| Crystal | Space group | Case | Method | Remark | Result |
|---|---|---|---|---|---|
| gaseous CF3CHO | - | 10 Pa in 100 Pa of N2 | unimolecular rate theory on PBE0-D3(BJ) | the same calculation in ωB97M-V missed its lab check on main-group rates; faster routes may be missing | decadic logarithm of the maximum total rate coefficient for single-step unimolecular decomposition in s⁻¹ at 100 °C -28.0; decadic logarithm of the maximum total rate coefficient for single-step unimolecular decomposition in s⁻¹ at 200 °C -18.6; decadic logarithm of the maximum total rate coefficient for single-step unimolecular decomposition in s⁻¹ at 300 °C -12.6; decadic logarithm of the maximum total rate coefficient for single-step unimolecular decomposition in s⁻¹ at 400 °C -8.5; temperature at which the maximum estimate of the total one-step unimolecular dissociation rate reaches 0.01 s⁻¹ 675 °C |
| dissociation of adsorbed SiCl₃F into adsorbed SiCl₃ and F on Mo/Si-terminated tetragonal MoSi₂(110) | - | - | harmonic transition-state theory on optB88-vdW//rev-vdW-DF2 | the same calculation in rev-vdW-DF2 missed its lab check on barriers; only an estimate, as no saddle converged | log10 of the forward rate coefficient in s⁻¹ at 200 °C 2.8; log10 of the forward rate coefficient in s⁻¹ at 300 °C 4.5; log10 of the forward rate coefficient in s⁻¹ at 400 °C 5.8; log10 of the reverse rate constant in s⁻¹ at 300 °C, per site at unit coverages 7.6; log10 γ at 300 °C, γ = reaction probability per gas-surface collision 0.0 |
| a 3-atom Sn cluster on hydroxylated α-Al2O3(0001), with 15.3 bridging OH per nm² | - | lowest form found, unreacted with the surface | r²SCAN+rVV10 | this method missed its lab check; may include a change of the surface itself; the flat form isn't level | binding energy per atom relative to isolated adatoms (positive = bound) 0.85 eV; ΔE for detaching one adatom to infinite separation on the surface 1.14 eV; binding energy per atom relative to free atoms (positive = bound) 2.22 eV |
| substitutional V on the Mo site next to a vacancy of Se in a freestanding 2H-MoSe₂ monolayer | - | - | HSE06 | such sites, shapes and spins missed their lab check | net spin polarization N_↑ − N_↓ in the +1 charge state 2 μB; nearest-neighbor V–Se distance in charge state +1 2.41 Å; Q_B(V) at q = +1 1.27 e; net spin polarization N_↑ − N_↓ in the 0 charge state 1 μB; nearest-neighbor V–Se distance in charge state 0 2.43 Å; Q_B(V) at q = 0 1.26 e |
| fragmentation of the vapor-phase THF complex BF₃(C4H8O) on electron capture into a BF₃⁻ ion and a THF molecule | - | thf: tetrahydrofuran | PBE0-D3(BJ)//ωB97X-D3(BJ) | not checked against measurements | 0 K thermochemical threshold energy 1.11 eV |
| aqueous [Zn(HO₂)₃(H₂O)₂]⁻ ion | - | trigonal bipyramidal, singlet, ligand bound by 3 O, protonated at O ×3; ligand, in any protonation state: peroxide | B3LYP-D4/C-PCM with no outer waters | - | O–H bond length for the most positively charged H 0.970 Å; ZPE 259.4 kJ/mol; coordination number of Zn 5 |
| single-atom Co on a free-standing graphene monolayer with a C divacancy | - | - | rev-vdW-DF2 on r²SCAN+rVV10 geometries | not checked against measurements; leaving the opening costs more | cross-layer diffusion barrier starting at the landing site 0.01 eV |
| gaseous AlCl(NH2)2⁺ | - | doublet, cation of: diamidochloroaluminium | ωB97X-D3(BJ) | - | ZPE 1.423 eV; lowest vibrational frequency in the harmonic approximation 133 cm⁻¹; highest vibrational frequency in the harmonic approximation 3670 cm⁻¹ |
| TaRhGe | Pnma | r2SCAN structure, axes b < a < c | HSE06 | - | resistivity–mean free path product for transport along a, constant-λ approximation 79.0 ×10⁻¹⁶ Ω m²; product of bulk resistivity and electron mean free path for current along b, with constant mean free path 57.2 ×10⁻¹⁶ Ω m²; (ρ₀λ)_c, constant mean free path 86.2 ×10⁻¹⁶ Ω m²; ρλ product (constant mean free path, from the direction-averaged conductivity) 71.9 ×10⁻¹⁶ Ω m² |
| gas-phase dissociation CNMe → NMe + C | - | parent molecule: methyl isocyanide | PBE0-D3(BJ)//ωB97X-D3(BJ) | not checked against measurements | BDE at 0 K 8.64 eV |
| low-cristobalite SiO₂ (101) facet terminated by single silanols at 4.9/nm² | - | O atom (in C10H12HfLaO3; bonded to Hf and La; accepting an H bond from O) of the adsorbed product of the step Hf-O-H* + LaCp3 → Hf-O-La(C5H5)2* + CpH (earlier: HfCl4 binds at O-H and loses Cl as HCl, then H2O replaces the grafted group's Cl with OH, releasing HCl (three times)), coverage 0.61 per nm² | HSE06 ΔSCF on r²SCAN+rVV10 geometries | not checked against measurements; the product may have lower forms | O 1s binding energy shift relative to O bonded to 2 H in gas-phase H₂O -4.45 eV |
| gas-phase dissociative electron attachment e⁻ + WCl5(NHMe) → WCl4(NHMe) + Cl⁻ | - | - | r²SCAN-D4//ωB97X-D3(BJ) | not checked against measurements | 0 K thermochemical threshold energy -1.25 eV |
| reaction of NH₂OH, via its O atom, with the SiO₂ cluster model Si(OH)F₂-OSiH₃ that breaks the Si–O bond in aqueous solution | - | 3 further explicit waters, etchant at 1 mol/L, associative path | DLPNO-CCSD(T)/CBS//B3LYP-D4 plus ωB97M-V/SMD solvation | this method missed its lab check | relative free energy ΔG of the adduct INT3 at 25 °C with the separated reactants as reference 60.1 kJ/mol; ΔG(isolated reactants → Si–O cleavage TS4) at 25 °C 58.6 kJ/mol; ΔG(separated reactants → product complex) at 25 °C 15.0 kJ/mol |
| L10 PtZn | - | - | PBEsol + Boltzmann transport with electron-phonon scattering | the same calculation in r2SCAN missed its lab check on Hall coefficients for a constant mean free path | ordinary R_H at 295 K (H ∥ a, low-field limit, negative if electron-like) 0.028 ×10⁻¹⁰ m³/C; ordinary Hall coefficient R_0 in the low-field limit (T = 295 K, H ∥ c, negative for electrons) 2.08 ×10⁻¹⁰ m³/C; ordinary ⟨R_H⟩ (295 K, B → 0, orientation average) 0.710 ×10⁻¹⁰ m³/C; phonon-limited Hall mobility at 295 K from direction-averaged transport coefficients 24 cm2/V·s |
| titanium aluminide | P4/mmm | random substitution of aluminum by titanium, 2.9 per 100 lattice sites, or 6% of the Al sites | LDA on PBEsol geometries | - | N(E_F) 0.95 states/(eV atom) |
| wurtzite gallium(III) nitride | - | aluminum–vacancy complex (Al_Ga–V_Ga), charge -2, spin 1/2, about C1 symmetry, nucleus: Ga with 4 N at 1.92 to 1.96 Å, 1.92 Å from the atom with the most spin | HSE06 | - | nuclear quadrupole coupling constant (NQCC) of gallium-69 14.3 MHz; EFG asymmetry parameter η 0.23; net spin within the atom's Voronoi cell -0.005 electrons; integrated s spin density inside the atomic PAW sphere -0.006 electrons; spin-up minus spin-down p occupation in the atom's PAW sphere -0.011 electrons; atomic d spin population ρ_d (PAW sphere) 0.009 electrons |
| the gas-phase reaction Zr(NMe2)3(OEt) → Zr(NMe2)2(OEt) + NMe2 | - | - | ωB97M-V//PBE0-D3(BJ) | not checked against measurements | ΔH_diss(298 K) of the bond 365.2 kJ/mol; ΔG_rxn at 298 K and 1 bar 312 kJ/mol; ΔG_rxn at 500 K and 1 bar 274 kJ/mol; ΔG_rxn at 700 K and 1 bar 237 kJ/mol |
| beta-Si3N4 | P63/m | Sc on Si's site, net spin 1 μB at charge 0 and 0 μB at charge -1 | DD-r²SCAN | - | (0/-) acceptor level above the valence band 1.14 eV; (0/-) acceptor level below the conduction band 5.81 eV |
| the reaction AlCl2F* → AlClF* + Cl* on Al/Co-terminated CoAl(110) | - | - | rev-vdW-DF2 | - | r(Al···Cl) of the scissile bond in the transition structure 2.61 Å; ν‡ (magnitude of the imaginary frequency, fixed slab) 86 cm⁻¹; Q_ads^TS (Bader, net) -0.35 e; zero-point energy correction to the forward activation energy -0.02 eV |
| reduced-density amorphous InGaZnO₄ (ρ = 5.24 g cm⁻³) | - | O atom (bonded to 1 In and 3 Zn; 3.82 Å from the defect) at interstitial H (charge -1; as H on metal; nearest metals Ga at 1.6 Å, Zn at 2.4 Å, Zn at 2.4 Å, Zn at 2.8 Å and In at 3.0 Å) | r²SCAN | such values missed their lab check; a learned potential made the glass; usually not the lowest form at this charge | ¹⁷O quadrupole coupling constant (C_Q) 1.38 MHz; EFG asymmetry parameter η 0.39 |
| clean TiN(100) versus NH₂/NH-terminated amorphous Si₃N₄ (4.3 and 4.3 nm⁻², respectively) | - | initial uptake of RuO4 after the inhibitor 1,3-dimethylimidazol-2-ylidene (100 Pa; a full layer wherever it stays), precursor at 10 Pa | transition-state theory on optB88-vdW//r²SCAN+rVV10 (no better than guessing on published processes) | r2SCAN+rVV10 missed its lab check on sticking probabilities; first steps on ideal surfaces, not a film's selectivity; one patch of a glass that a learned potential made; the slab has a lower form; this approach missed its lab check on selectivity; uptake on TiN(100) is rough | orders of magnitude in uptake-rate ratio, TiN(100) over Si₃N₄, at 150 °C 7.9; orders of magnitude in uptake-rate ratio, TiN(100) over Si₃N₄, at 250 °C 7.3 |
| reaction 5 MoCl4(g) + 16 SiHCl3(g) → Mo5Si3(s) + 13 SiCl4(g) + 16 HCl(g) | - | - | CCSD(T) with measured sublimation enthalpies and rev-vdW-DF2's formation energy of the solid | - | ΔH_r at 298 K -9.59 eV |
| monoclinic ZrO₂(1̄11) hydroxylated to 4.5 bridged OH groups/nm² | - | N atom (in C6H17N2OZr; bonded to 2 C and Zr) of the adsorbed product of the step O-Zr(NEtMe)3* + H2O → O-Zr(NEtMe)2(OH)* + HNEtMe (earlier: Zr(NEtMe)4 binds at O-H and loses NEtMe as HNEtMe), coverage 0.75 per nm² | r²SCAN on r²SCAN+rVV10 geometries | the product may have lower forms | net Bader charge of the nitrogen atom in the ground state -1.32 e; Bader atomic charge q(N) in the core-hole final state, hole charge counted -1.22 e; core-hole-induced increase in the adsorbate's Bader electron count (overestimates CT) 0.22 |
| clean Co(0001) | - | surface Co atom (bonded to 9 Co, and to Hf of the adsorbate; 0.1 Å below the adsorbate-free surface's top heavy atom) beside the adsorbed product of the step HfCl4 → HfCl3* + Cl*, coverage 1.19 per nm² | r²SCAN ΔSCF on r²SCAN+rVV10 geometries | its lab check passed, but had no case like this; its calibration, in a metal, may not carry over; the product may have lower forms; about the mean of a spin-split line | Co 2p3/2 core-level binding energy relative to E_F (calibrated against one experimental peak) 778.53 eV |